## NaLiNb2Te4 in C2/m, (001) surface
r²SCAN+rVV10 results
surface energy: 0.5 J/m²